Compound  Space group  Case  experiment  Theory  Remark  Result
CaYCu3  Cmcm  -  -  r2SCAN with the coupling to phonons  -  Sommerfeld coefficient γ (r2SCAN, SOC-corrected where applicable) 11.90 mJ/(mol K²)
Zr4GaC3  P63/mmc  -  -  DFT-r2SCAN  -  E_f -0.94 eV/atom
Nd2Si2O7  C2/m  -  -  DFT-r2SCAN  -  K0 131 GPa
Sc2BiSe  P63/mmc  (10-10) surface plane  -  DFT-r2SCAN  -  surface formation energy 0.59 J/m²
AgZnGaS3  Cm  -  -  DFT-r2SCAN  -  aa component of the lattice thermal conductivity tensor at 300 K (BTE with r2SCAN force constants) 2.68 W/(m K); κph(300 K) parallel to b from the Peierls–Boltzmann equation at the r²SCAN level 3.65 W/(m K); lattice thermal conductivity along [001] at 300 K obtained by solving the BTE with r2SCAN force constants 2.67 W/(m K); κ-weighted median phonon MFP (r2SCAN, BTE, 300 K) 86.4 nm; isotopically pure average lattice thermal conductivity at 300 K (r2SCAN, BTE) 3.10 W/(m K); 4ph scattering rate Γ_4ph normalised by the total rate for heat-carrying modes at 300 K (BTE with r2SCAN force constants) 28.6 %
Ti6MoCo5  Immm  (001) surface plane  -  DFT-r2SCAN  -  surface formation energy 2.34 J/m²
fresnoite-type Rb2V3O8  -  -  -  r2SCAN+U  without scattering by spins  BTE-calculated LTC along the a axis at 300 K using r2SCAN+U 1.28 W/(m K); r2SCAN+U phonon thermal conductivity in the b direction at 300 K from the Boltzmann transport equation 1.28 W/(m K); c-axis lattice thermal conductivity at 300 K from the Boltzmann transport equation with r2SCAN+U 0.42 W/(m K); lattice thermal conductivity along the most conductive direction at 300 K (BTE, r2SCAN+U) 1.28 W/(m K); directionally averaged isotopically pure lattice thermal conductivity κ_lat at 300 K from the Boltzmann transport equation with r²SCAN+U 1.00 W/(m K)
ScNiCu  Cmcm  (021) surface plane, no spin  -  DFT-r2SCAN  -  electron work function 3.35 eV
Ba3TiO5  I4/mcm  -  -  DFT-r2SCAN  -  mass per unit volume 5.64 g/cm^3; decomposition energy (negative if stable) -7 meV/atom; cohesive energy Ec 5.95 eV/atom
YCu2Sb2  Cmcm  (170) surface plane  -  r2SCAN+rVV10  -  electron work function 4.30 eV
LuAlO3  Pnma  -  -  a fit to the RPA's screening (on r2SCAN's bands)  -  screening parameter μ 1.52 Å⁻¹
Pb4La2O7  P-1  -  -  DD-r2SCANH with spin-orbit coupling  -  DD-r2SCANH minimum direct gap minus fundamental gap 0.02 eV
Nb5Si4  P41212  -  -  DFT-r2SCAN  -  magnetic moment per atom 0.00 Bohr magnetons per atom
rock-salt PbPo  -  -  -  r2SCAN+rVV10  -  K0 42 GPa
Al2(C8H22N2)(PO4)2F2  P-1  -  -  DFT-HSE06  -  theoretical band gap Eg 7.63 eV
Ba2YCu3O7  Pmmm  -  linear thermal expansion coefficient = 11.5 10⁻⁶/K (polycrystal, 293 K, no preferred orientation; optimal oxygen content, O7-δ)  DFT-r2SCAN  -  proportion of the positive part of the thermal expansion coefficient α at 300 K cancelled by phonons with Grüneisen parameter γ < 0, from the r2SCAN functional 0.00 %; direction-averaged CLTE at 300 K (full QHA with r2SCAN) 16.1 10⁻⁶/K; E·⟨αL⟩² (⟨αL⟩ from r2SCAN at T = 300 K) 34.6 J/(m³ K²)